{"compound": "gaseous Zr(NEtMe)", "system": "name: (ethylmethylamido)zirconium", "method": "ωB97M-V//ωB97X-D3(BJ)", "remark": "not checked against measurements", "vertical electron detachment energy of the anion [eV]": 0.52}
{"compound": "gaseous SiH2FCl", "system": "name: chlorofluorosilane", "method": "r2SCAN-D4//ωB97X-D3(BJ)", "remark": "not checked against measurements; the ion is at best metastable", "vertical electron detachment energy of the anion [eV]": 2.33}
{"compound": "gaseous Si(nBu)F3", "system": "name: butyltrifluorosilane", "method": "r2SCAN-D4//ωB97X-D3(BJ)", "remark": "not checked against measurements; the ion is at best metastable", "vertical electron detachment energy of the anion [eV]": 1.73}
{"compound": "gaseous Hf(SH)", "system": "name: (sulfanyl)hafnium", "method": "PBE0-D3(BJ)//ωB97X-D3(BJ)", "remark": "not checked against measurements", "VDE (rearranged anion) [eV]": 1.75}
{"compound": "gaseous IrCp(PF3)", "system": "name: (cyclopentadienyl)(trifluorophosphine)iridium", "method": "B2GP-PLYP-D3(BJ)//ωB97X-D3(BJ)", "remark": "not checked against measurements", "vertical electron detachment energy of the anion [eV]": 2.35}
{"compound": "gaseous Hf(CF3)(OMe)3", "system": "name: trimethoxo(trifluoromethyl)hafnium", "method": "PBE0-D3(BJ)//ωB97X-D3(BJ)", "remark": "not checked against measurements; the ion is at best metastable", "vertical electron detachment energy of the anion [eV]": 1.42}
{"compound": "gaseous HfH2F", "system": "name: fluorodihydridohafnium", "method": "PBE0-D3(BJ)//ωB97X-D3(BJ)", "remark": "not checked against measurements", "vertical electron detachment energy of the anion [eV]": 0.71}
{"compound": "gaseous HfBr(NMe2)", "system": "name: bromo(dimethylamido)hafnium", "method": "PBE0-D3(BJ)//ωB97X-D3(BJ)", "remark": "not checked against measurements", "vertical electron detachment energy of the anion [eV]": 0.88}
{"compound": "gaseous Y(MeCp)", "system": "name: (methylcyclopentadienyl)yttrium", "method": "PBE0-D3(BJ)//ωB97X-D3(BJ)", "remark": "not checked against measurements", "vertical electron detachment energy of the anion [eV]": 0.57}
{"compound": "gaseous SnMe3(OCH2CF3)", "system": "name: trimethyl(2,2,2-trifluoroethoxo)tin", "method": "PBE0-D3(BJ)//ωB97X-D3(BJ)", "remark": "not checked against measurements; the ion is at best metastable", "vertical electron detachment energy of the anion [eV]": 1.80}
{"compound": "gaseous ReO2H", "system": "name: hydridodioxorhenium", "method": "CCSD(T)//ωB97X-D3(BJ)", "remark": "not checked against measurements", "vertical electron detachment energy of the anion [eV]": 2.53}
{"compound": "gaseous TaCl2(OMe)", "system": "name: dichloro(methoxo)tantalum", "method": "ωB97M-V//ωB97X-D3(BJ)", "remark": "not checked against measurements", "vertical electron detachment energy of the anion [eV]": 1.14}